First-principles data

gas-phase reaction Ir(Me-amd)(chd) + H2 → IrH(chd) + HMe-amd, Me-amd: N,N'-dimethylacetamidinato, chd: 1,3-cyclohexadiene by r2SCAN-D4//PBE0-D3(BJ) (remark: not checked against measurements; the saddle lies below the separated products; oxidative addition wasn't searched) => single-step enthalpy of the transition state relative to separated reactants at 298 K 47.0 kJ mol⁻¹
SrCu2Si2 (space group I4/mmm), r2SCAN structure by PBEsol => ⟨vF⟩ 8.35 ×10⁵ m/s
the gas-phase reaction Mo(NtBu)2(OtBu)2 → Mo(NtBu)2(OtBu) + OtBu by a collision-limit estimate on r2SCAN-D4//PBE0-D3(BJ) (remark: not checked against measurements) => upper bound on log10(k∞/s⁻¹) at 200 °C -21.2, upper bound on log10(k∞/s⁻¹) at 300 °C -13.7, upper bound on log10(k∞/s⁻¹) at 400 °C -8.4
amorphous phase of InGaZnO₄ (270 K/ps quench), O atom (bonded to 2 In and 1 Ga; 3.18 Å from the defect) at an O vacancy (charge 0; the missing O was bonded to 2 In and 1 Ga; nearest metals In at 1.7 Å, In at 2.1 Å, Ga at 2.4 Å, Ga at 3.1 Å and Ga at 3.4 Å) by LAK on r2SCAN geometries (remark: such values missed their lab check; a learned potential made the glass; the structure isn't a minimum in HSE06) => ¹⁷O NMR quadrupolar coupling parameter C_Q 5.14 MHz
the gas-phase ion-pair formation e⁻ + Ru(CO)(PMe3) → Ru(CO)⁻ + PMe3⁺ + e⁻ by PBE0-D3(BJ)//ωB97X-D3(BJ) (remark: not checked against measurements; a ground state's spin is unsure) => minimum energy thermochemically required for the reaction at 0 K 8.33 eV
one aluminum atom incorporated substitutionally on the silicon sublattice of TiSi₂ (C54 phase) 2.8 Å below the Si/Ti-terminated (131) surface, lattice constants ordered a < b < c by BEEF-vdW on rescaled rev-vdW-DF2 geometries (remark: the same calculation in rev-vdW-DF2 missed its lab check on pure metals) => E_sub (Al replacing Si, solid Al and Si as references) 0.39 eV, solute segregation energy (zero at the corresponding site 4.6 Å deep, negative where this site is more stable) 0.00 eV
H-passivated Si(111) surface with one H per top-layer Si, ordered monolayer of the alkyne C6H10 (Si-H* + R-C≡CH → Si-CH=CHR*, R = butyl), molecular coverage 3.91 nm⁻², 2 per periodic cell by rev-vdW-DF2 (remark: this kind of calculation missed its lab check; such changes were mostly too negative) => vacuum level shift ΔE_vac on coating, excluding band bending -1.02 eV
diffusion of the Si self-interstitial along the Σ9 (221)[1-10] symmetric tilt grain boundary in fluorite CoSi2 by RPBE (remark: not checked against measurements; a path might leave an antisite behind; the defect's lowest form includes an antisite, and might come apart) => lowest activation energy for migration along the boundary minus that in the bulk -2.01 eV, migration barrier in the easiest direction minus the bulk's, plus the segregation energy -2.55 eV